Calculated properties

At the HSE06 level, the (110) surface of Pt5Ge [C2/m] (4.5 Å film) shows a work function of 5.53 eV.
According to LDA, Br substituting for Se (2-fold site) in a sheet of SbGaSe2Te (1-in-8 replacement) (remark: doubtful) has a work function of 5.31 eV.
According to r2SCAN, a (11-20)-oriented surface of rhombohedral Ge3C [R-3m, rhombohedral] (5.4 Å thick film) has a work function of 4.48 eV.
According to HSE06, an isolated sheet of trigonal MnSeTe [P3m1, trigonal] (3 monolayers) (remark: doubtful) has a work function of 4.98 eV.
At the r2SCAN level, the (110) surface of Ni4Si [I4/m] (7.7 Å film) shows a work function of 4.42 eV.
According to HSE12, the (110) surface of Zr2Co3Si4 [Cmce] (7.2 Å film) has a work function of 4.39 eV.
According to PBEsol, a (001)-oriented surface of orthorhombic Cu6Au5Pt [Immm, orthorhombic] (5.9 Å thick film) has a work function of 5.02 eV.
At the HSE06 level, a (110)-oriented surface of tetragonal CuNi3Fe2 [P4/mmm, tetragonal] (10.5 Å thick film) shows a work function of 4.22 eV.